Calculated properties

## LaRhC2 (#38)
DFT-r2SCAN results
calculated density: 7.33 g cm⁻³
cohesive energy: 6.58 eV per atom
total DOS at the Fermi energy: 0.148 per eV per atom

## BaAlBO4 (#14)
DFT-r2SCAN results
calculated density: 4.47 g cm⁻³
cohesive energy: 6.38 eV per atom

## Cr(NH2)3 (#176)
r²SCAN+rVV10 results
calculated density: 1.93 g cm⁻³
decomposition energy (negative if stable): 19 meV per atom
cohesive energy: 3.67 eV per atom

## HfB2O5 (#141)
DFT-r2SCAN results
calculated density: 5.32 g cm⁻³
decomposition energy (negative if stable): 98 meV per atom
cohesive energy: 7.06 eV per atom

## KAl2H7 (#2)
DFT-r2SCAN results
calculated density: 1.48 g cm⁻³
cohesive energy: 2.62 eV per atom

## SrPd2Zn2 (#139)
r²SCAN+rVV10 results
calculated density: 7.45 g cm⁻³
cohesive energy: 3.41 eV per atom
total DOS at the Fermi energy: 0.304 per eV per atom

## CsAgFe2Te4 (#3)
r²SCAN+rVV10 results
calculated density: 5.09 g cm⁻³
cohesive energy: 3.29 eV per atom

## O1-LiTiS2
DFT-r2SCAN results
calculated density: 3.06 g cm⁻³
decomposition energy (negative if stable): -36 meV per atom
cohesive energy: 4.68 eV per atom
total DOS at the Fermi energy: 0.31 per eV per atom

## UAl2C2 (#164)
DFT-r2SCAN results
calculated density: 8.18 g cm⁻³
decomposition energy (negative if stable): 43 meV per atom
cohesive energy: 5.86 eV per atom
total DOS at the Fermi energy: 0.21 per eV per atom

## SrBeO2 (#64)
DFT-r2SCAN results
calculated density: 4.67 g cm⁻³
decomposition energy (negative if stable): 8 meV per atom
cohesive energy: 5.80 eV per atom

## HfCoP (#62)
DFT-r2SCAN results
calculated density: 11.10 g cm⁻³
cohesive energy: 5.92 eV per atom
total DOS at the Fermi energy: 0.10 per eV per atom

## W2MoTe6 (#63)
r²SCAN+rVV10 results
calculated density: 8.83 g cm⁻³
decomposition energy (negative if stable): 19 meV per atom
cohesive energy: 4.36 eV per atom

## Cs2HfTe3 (#15)
r²SCAN+rVV10 results
calculated density: 5.23 g cm⁻³
cohesive energy: 3.85 eV per atom

## Tl2O (#166)
r²SCAN+rVV10 results
calculated density: 10.41 g cm⁻³
cohesive energy: 3.20 eV per atom
expt.: Tl2O (rhombohedral, R-3m): density = 10.36 g/cm³

## CaGe2F6 (#15)
DFT-PBE results
calculated density: 2.38 g cm⁻³
decomposition energy (negative if stable): 3 meV per atom
cohesive energy: 4.54 eV per atom

## BaNbS2 (P2/c)
DFT-r2SCAN results
calculated density: 5.27 g cm⁻³
cohesive energy: 5.10 eV per atom

## Si (#12)
DFT-r2SCAN results
calculated density: 2.17 g cm⁻³
decomposition energy (negative if stable): 99 meV per atom
expt.: Si (Fd-3m): density = 2.33 g/cm³ (bulk)

## CrTiCl2F4 (C2/c)
r²SCAN+U results
calculated density: 2.58 g cm⁻³
decomposition energy (negative if stable): 39 meV per atom

## Rb3Mo7S14F3 (#2)
DFT-r2SCAN results
calculated density: 4.04 g cm⁻³
decomposition energy (negative if stable): 38 meV per atom
cohesive energy: 4.53 eV per atom

## KVO3 (C2/m)
r²SCAN+U results
calculated density: 2.51 g cm⁻³
decomposition energy (negative if stable): 38 meV per atom
expt.: KVO3 (orthorhombic, Pbcm): density = 2.848 g/cm³ (calculated from measured cell, X-ray density)

## CdNiTeO6 (#163)
r²SCAN+U results
calculated density: 6.25 g cm⁻³
decomposition energy (negative if stable): 24 meV per atom

## Li2MnOSe (#74)
DFT-r2SCAN results
calculated density: 4.13 g cm⁻³
cohesive energy: 3.97 eV per atom

## La4Tc3O12 (#148)
DFT-r2SCAN results
calculated density: 7.15 g cm⁻³
decomposition energy (negative if stable): -5 meV per atom
cohesive energy: 6.43 eV per atom

## Na3Mo2Br9 (#1)
r²SCAN+rVV10 results
calculated density: 4.14 g cm⁻³
decomposition energy (negative if stable): 41 meV per atom
cohesive energy: 3.22 eV per atom